Q: What does transition-state theory on HSE06-D3(BJ)//r2SCAN+rVV10 give for the reaction O-H* + MoCl5 → O-MoCl4* + HCl at a full inhibitor layer of (dimethylamino)trimethylsilane (bound by SiMe3(NMe2) + H* → SiC3H9* + C2H7N; 2.5 per nm²) on a-Si2N2O with NH2, OH and NH surface densities of 1.7, 3.4 and 3.4 nm⁻² (surface cell area 1.18 nm², p = 10 Pa) (remark: not checked against measurements; its edge-sharing tetrahedra may be unusually reactive; its electronic state is in doubt; one patch of a glass that a learned potential made; the slab has a lower form; with estimated vibrations)?
A: The log10 of the forward rate constant from the adsorbed state (s⁻¹) at 400 °C is -4.5.

Task: estimate the r²SCAN result for oxygen vacancy with incorporated hydrogen near the interface between amorphous HfO2 and the amorphous InGa3Zn2O8 beneath it (0.2 Å from interface 1 on the amorphous HfO2 side) (remark: one site in one model; includes a wider rearrangement of the stack; a lower structure may be missing; the passivant doesn't stay bonded at the defect; its depth differs with its charge; not checked against measurements).
Answer: H dissociation energy to interstitial H 3.8 Å into a-HfO2, EF at the VBM of a-InGa3Zn2O8 0.05 eV, binding energy relative to interstitial H 3.8 Å into amorphous HfO2, bound positive, midgap Fermi level of amorphous InGa3Zn2O8 0.05 eV and binding energy (positive if bound) relative to interstitial H 3.8 Å into the amorphous HfO2, Fermi level at the CBM of amorphous InGa3Zn2O8 0.05 eV

Task: estimate the r2SCAN+rVV10 result for single Ag atom on freestanding 1T-PtS2 monolayer with two S vacancies at nearest sites on opposite faces (at its adsorption site).
Answer: Ag Bader charge 0.31 e, Hirshfeld moment on Ag 0.03 μB, total magnetic moment 1 μB and shortest silver–platinum distance 2.65 Å

Q: What does r2SCAN-D4/SMD//B3LYP-D4 give for the aqueous cleavage of the Sb-O bond of Sb(OH)2-OSb(OH)2 (a cluster model of the native oxide of a III-V compound of Sb) by H3PO4 (plus 3 explicit H2O, etchant conc. 1 M, proceeding associatively on a path other than the lowest found) (remark: this method missed its lab check; rough, as a constrained structure stands in for a saddle)?
A: The activation free energy at 25 °C (largest rise from the reactants or any earlier minimum) is 20.1 kJ/mol.

Task: estimate the r2SCAN-D4//ωB97X-D3(BJ) result for the gas-phase dissociative electron attachment e⁻ + CuCl(C2Me2) → CuCl⁻ + MeC≡CMe (C2Me2: 2-butyne) (remark: not checked against measurements).
Answer: thermochemical threshold at 0 K 0.57 eV

Task: estimate the rev-vdW-DF2 result for CH3CH adsorbed on Ru/Si-terminated CsCl-type RuSi(110).
Answer: closest C(ads)–Si(surf) contact 1.87 Å, closest C(ads)–Ru(surf) contact 2.17 Å, closest H(ads)–Ru(surf) contact 1.84 Å, length of the longest C-H bond within the adsorbed species 1.19 Å and internal C-C bond length of the adsorbate 1.53 Å

Q: What does r2SCAN-D4//PBE0-D3(BJ) give for the gas-phase reaction SeH(OH) → Se + H2O (remark: not checked against measurements)?
A: The reaction enthalpy at 298 K is 87.9 kJ/mol.

Task: estimate the LDA result for an anatase TiO2 supercell of 12 formula units with 2 Ti replaced by Nd and 1 O vacancy (most stable of the configurations tested, unstressed, P1 space group, axes in the ideal anatase setting with a ≤ b) (remark: the same calculation in PBEsol on the r2SCAN+rVV10 structure missed its lab check; the anatase cell is partly reconstructed).
Answer: optical dielectric constant ε_opt (E ∥ a) 5.69, electronic dielectric constant ε∞ along b 5.81 and optical dielectric constant along the c axis 5.44

Q: What does harmonic transition-state theory on optB88-vdW//rev-vdW-DF2 give for the reaction Mo(EtCp)* + H* → Mo* + EtCpH* on Mo(110) (EtCpH: 1-ethylcyclopentadiene) (remark: the same calculation in rev-vdW-DF2 missed its lab check on barriers; the saddle is only one stage's, and another may be higher; DFT didn't follow the whole path)?
A: The common logarithm of the rate constant of the forward reaction in s⁻¹ per site, at 200 °C and unit coverages is -6.8, the common logarithm of the rate constant of the forward reaction in s⁻¹ per site, at 300 °C and unit coverages is -3.4, the common logarithm of the rate constant of the forward reaction in s⁻¹ per site, at 400 °C and unit coverages is -0.9 and the 300 °C reverse rate constant per site at unit coverages, log10(k/s⁻¹) is 3.2.

Task: estimate the transition-state theory on rev-vdW-DF2//r2SCAN+rVV10 result for the etch step *Ga + *OH + HF(g) + H2O(g) → *Ga-F + H2O(g) + H2O(g) (HF turning OH into H2O, with H2O as the proton's relay) on GaN(0001) with 75% of the surface Ga atoms terminated by OH and 25% by H2O (cell area 1.05 nm²) (remark: not checked against measurements; a barrierless path may exist; a lower path may exist; other bonds change too; the polar slab has an unscreened field; the products lie above the transition state; the surface is metastable, as it has a lower form).
Answer: log10 of the rate coefficient in s⁻¹ for crossing the activation barrier from the adsorbed state, 25 °C 5.9, log10 of the rate coefficient in s⁻¹ for crossing the activation barrier from the adsorbed state, 250 °C 9.0 and log10 of the rate coefficient in s⁻¹ for crossing the activation barrier from the adsorbed state, 600 °C 10.6

Task: estimate the harmonic transition-state theory on optB88-vdW//rev-vdW-DF2 result for the step in which adsorbed Ta(CH3)3Cl2 and adsorbed Al(CH3)2 react to give adsorbed Ta(CH3)3Cl and adsorbed Al(CH3)2Cl on Al-terminated Al3Ta(110) (remark: the same calculation in rev-vdW-DF2 missed its lab check on barriers; only an estimate, as no saddle converged).
Answer: 300 °C reverse rate constant per site at unit coverages, log10(k/s⁻¹) -5.1

Task: estimate the RPBE-D3//r2SCAN+rVV10 result for HfCl4 on Si(111) terminated by one F atom per surface Si atom (intact molecule, surface coverage 0.87 nm^-2) (remark: not checked against measurements; an idealized termination; at best metastable, as a reacted form is lower in r2SCAN+rVV10).
Answer: adsorption energy E_ads (negative = exothermic) -0.27 eV

Q: What does r2SCAN+rVV10 give for a full inhibitor layer of trimethoxy(propyl)silane (bound by Si(nPr)(OMe)3 + H* → SiC5H13O2* + CH4O) on hydroxylated monoclinic ZrO2(-111), with 4.5 bridging OH per nm² (1.33 nm² cell, 2.3 molecules per nm²) (remark: this method missed its lab check on layers' densities and losses; sensitive to the site)?
A: The mean reaction energy per molecule is -1.77 eV and the reaction energy for refilling the vacancy left by the most weakly bound molecule is -1.85 eV.

Task: estimate the r²SCAN result for an O atom (bonded to 3 In and 1 Zn; 3.09 Å from the defect) at an O vacancy holding two H (charge 0; as two H on metals; the missing O was bonded to 1 In, 1 Ga and 1 Zn; nearest metals Ga at 1.8 Å, Zn at 2.2 Å, In at 2.3 Å, Zn at 2.8 Å and Ga at 3.6 Å) in am-InGaZnO4 (remark: such values missed their lab check; a learned potential made the glass; includes a lasting rearrangement of the glass).
Answer: C_Q (e²qQ/h) of ¹⁷O -3.53 MHz and EFG tensor asymmetry 0.69

Task: estimate the harmonic transition-state theory on RPBE//rev-vdW-DF2 result for the reaction NHN* → NH* + N* on Ru(10-11).
Answer: log10 of the forward rate constant in s⁻¹ at 200 °C 8.4, log10 of the forward rate constant in s⁻¹ at 300 °C 9.3, log10 of the forward rate constant in s⁻¹ at 400 °C 9.9 and 300 °C reverse rate constant per site at unit coverages, log10(k/s⁻¹) -5.5

Task: estimate the r²SCAN result for wurtzite ZnO ((0001) film at 0% biaxial strain) (remark: the same calculation in r2SCAN+rVV10 missed its lab check).
Answer: electronic dielectric constant in the basal plane 4.34 and ε∞ parallel to c 4.40